DFT results

GdMo5O8 (space group P21/c) by r2SCAN+U -> computed smallest direct gap 1.61 eV